| Compound | Symmetry | System | Functional | Result |
|---|---|---|---|---|
| (001)-oriented rock-salt tantalum monocarbide surface | Fm-3m, No. 225 | 8.9 Å film | DFT (PBEsol) | mean nearest-neighbour (NN) spacing 2.127 Å; z_max − z_min of the slab's atomic positions 6.766 Å; smallest interatomic separation 2.040 Å |
| ordered Hf0.5Zr0.5O2 | P-4m2, No. 115 | neutral O vacancy (next to 2 Zr), 24-atom cell | DFT (PBE) | max. displacement of host atoms 0.090 Å |